At the r2SCAN+rVV10 level, an isolated slab of 5 cation layers cleaved from bulk Fm-3m fluorite CeO2 parallel to (111) (after adsorption of 5 HF per 51 Å² on each of the two surfaces) (remark: not checked against measurements) shows an average bond length of 4-fold coordinated surface O of 2.35 Å, an average net atomic charge (Bader) of surface oxygen with 4 cation neighbors of -1.18 e, an average M–H2O bond length for surface H2O coordinated to 1 cation of 2.56 Å, a net Bader charge averaged over surface H2O units each bonded to 1 metal ion of 0.05 e and an average Bader charge of surface OH3 not bonded to any cation of 0.79 e. At the r2SCAN+rVV10 level, a freestanding (211)-oriented antipolar Pbca Hf0.5Zr0.5O2 thin film with a thickness of 5 cation layers (indexed using lattice parameters 10.0, 5.2 and 5.1 Å, alternating planes of hafnium and zirconium, uptake of 3 HF per 90 Å² cell on each face) (remark: not checked against measurements; sensitive to the arrangement of H) shows a mean cation–O bond length for 4-coordinate O on the lower-vacuum-level side of 2.18 Å, an average QTAIM atomic charge of O coordinated to 4 cations at the surface with the lower vacuum level of -1.34 e, an average bond length of 2-fold cation-coordinated OH at the termination with the lower vacuum level of 2.19 Å and a ⟨q_Bader⟩ for OH coordinated by 2 cations on the lower-E_vac surface of -0.68 e.